Computed values

porous organosilica glass (SiCOH) with Me/Si = 2/3 (simulation cell: Si₂₇C₁₈O₄₅H₅₄), reaction Si-CH3 + H2O → Si-OH + CH4 of one molecule with one Si-CH3 bond, initial state with the molecule beside one typical 1.84 Å bond, which joins the target Si (neighbors: 3 O, 1 C) to the leaving C (neighbors: 3 H, 1 Si, angles to this bond 111°, 111° and 111°) / r2SCAN+rVV10 (remark: the glass is a bond-switching model) / Bader charge of the attacked Si: 3.14 e / Bader charge of the leaving C: -0.81 e / Bader charge of the molecule's O: -1.26 e / Bader charge of the transferred H: 0.64 e
the second transition state in the aqueous cleavage of the Si-O bond of Si(OH)F2-OSi(OH)3 (a cluster model of SiO2) by acid hydrolysis with H3O⁺, 3 further explicit waters, etchant at 1 mol/L, associative path; at this point: H transfer / B3LYP-D4/C-PCM / Si-O distance (bond to the leaving group): 1.830 Å / magnitude of the imaginary frequency: 217 cm-1